DFT results

According to DFT (r2SCAN), BaCu4P10 (R3m) has a band gap pressure coefficient of -22.8 meV/GPa, a computed band-gap deformation potential dE_g/d ln V of 1.88 eV, a computed volume deformation potential of the minimum direct band gap of 1.88 eV and an incompressibility K of 82.2 GPa.
At the DFT (r2SCAN) level, Cu3Au8Zn2 (Cmmm) shows an intensity reflection coefficient at 450 nm of 55 %, an intensity reflection coefficient at 550 nm of 70 %, an intensity reflection coefficient at 633 nm of 80 % and an intensity reflection coefficient at 650 nm of 81 %.
At the DFT (r2SCAN) level, CuUO4 (P21/c) shows a conduction-band effective mass of 3.60 m_e.
At the r²SCAN+rVV10 level, LiTl2AgS4 (I-4) shows an electron occupation of the 6s subshell per thallium atom of 1.2, a Tl 6s-band center vs. VBM (occupied states) of -6.64 eV, an electron occupation of the 6p subshell per thallium atom of 1.5, an electron occupation of the 4d subshell per silver atom of 9.8, an Ag 4d-band center vs. VBM (occupied states) of -2.76 eV and an electron occupation of the 3p subshell per sulfur atom of 4.7.
According to DFT (r2SCAN), BaZnGa (Imm2) has a shear elastic modulus of 15.4 GPa, a tensile modulus of 39.6 GPa, a Poisson ratio of 0.29, a crystal density of 5.73 g/cm^3, an incompressibility K of 29.0 GPa and an A^U of 1.2.
At the hybrid DFT (HSE06) level, CuInS2 (Pnma) shows a computed E_g (direct) of 1.29 eV and a computed band-gap energy (incl. SOC) of 1.28 eV. When CuInS2 (I-42d) is measured, the band gap is 1.53 eV (bulk) and the band gap is 1.55 eV (bulk).
According to r²SCAN with spin–orbit coupling, CeSnAsN (R-3m) has a r²SCAN energy gap with spin-orbit interaction of 0.27 eV.
At the r²SCAN+U level, BaNi2F8 (C2) shows an electron eff. mass (7° off the (100) normal) of 2.3 m_e, an electron effective mass m_e* at 7° from c of 5.2 m_e and an effective mass of electrons along the crystallographic b axis of 7.4 m_e.